Ge(111) surface with H termination, reaction SiCl2(g) + H* → SiHCl2* (insertion in a surface bond) at a surface Ge atom, 1.25 nm² cell | rev-vdW-DF2//r²SCAN+rVV10 (remark: not checked against measurements) | barrier height referenced to the adsorbed state 0.56 eV | ΔE‡ measured from the infinitely separated reactants 0.08 eV | Ea,rev 1.87 eV
low-cristobalite SiO2(101) carrying 4.9 single (Q³) SiOH groups per 100 Å², reaction O-H* + SiMe4 → O-SiMe3* + CH4 (first ligand exchange), 1.63 nm² cell | rev-vdW-DF2//r²SCAN+rVV10 (remark: r2SCAN+rVV10 missed its lab check on barriers) | E_act (adsorbed reactants → TS) 1.69 eV | energy of the activated complex with the isolated reactants taken as zero 1.30 eV | reverse activation energy relative to the adsorbed products 2.96 eV | effective activation barrier E_eff (maximum height of any state above any preceding state, desorption included) 1.69 eV
hydrogen-passivated Si0.5Ge0.5(100)-2×1 surface with a single H bonded to every dimer atom, etch step (*Si)2(*SiH)Ge(OH) + H2O(g) + H2O(g) → (*Si)2Ge(OH)2 + *SiH2 + H2O(g) (H2O breaking the Ge-Si dimer bond, with a second H2O as the proton's relay), at the Ge that starts bonded to O at 1.81, Si at 2.40, Si at 2.41 and Si at 2.46 Å, whose 2.46 Å bond breaks, 1.22 nm² cell | rev-vdW-DF2//r²SCAN+rVV10 (remark: r2SCAN+rVV10 missed its lab check on barriers; a lower path may exist; one random arrangement of the alloy; the saddle may be that of another motion) | E_act (adsorbed reactants → TS) 1.46 eV | transition-state energy minus the sum of the isolated reactant energies 0.56 eV | reverse activation energy relative to the adsorbed products 1.11 eV
β-ZrF4(100) surface, ligand transfer F* + Zn(CH3)2 → CH3* + ZnF(CH3), which hands CH3 to a top Zr atom (originally bonded to 6 F), 1.54 nm² cell | ωB97M-V//r²SCAN+rVV10 (remark: r2SCAN+rVV10 missed its lab check on barriers; the saddle covers only part of the step; the saddle may be that of another motion) | E(TS) − E(adsorbed state) 0.10 eV | relative energy of the transition state, with the separated reactants as zero -0.51 eV | reverse activation energy from the adsorbed products 0.17 eV | max_(i<j) (Ej − Ei) along the reaction path, including desorption 1.93 eV
Si(100)-(2×1) slab fully F-capped at the dimers, one F per dimer atom, etch step F(g) → F (on the site's own Si), with the surface's Ge-Si (the named bond) parted (the first reaction of F• near the Si-Ge back bond of (*Ge)2(*SiF)SiF; Ge in place of two of the site's Si neighbours), 1.18 nm² cell | RPBE//r²SCAN+rVV10 (remark: r2SCAN+rVV10 missed its lab check on barriers; a barrierless path may exist; a lower path may exist; another bond may react more easily; semilocal DFT tends to lower or remove radicals' barriers; the etchant has already bound at the start; the path was followed in a higher electronic state; the saddle may be that of another motion) | activation energy referenced to the starting configuration of the path 0.11 eV | relative energy of the transition state, with the separated reactants as zero -2.32 eV
β-Si3N4(0001) with 6.0 NH2 and 6.0 NH per nm², reaction N-H* + VO(OiPr)3 → N-VO(OiPr)2* + iPrOH (first ligand exchange), 1.50 nm² cell | HSE06-D3(BJ)//r²SCAN+rVV10 (remark: r2SCAN+rVV10 missed its lab check on barriers) | barrier height referenced to the adsorbed state 1.15 eV | ΔE‡ measured from the infinitely separated reactants 0.14 eV | reverse activation energy from the adsorbed products 0.90 eV | ΔE‡_overall, largest rise from any state to a subsequent one, desorption step included 1.15 eV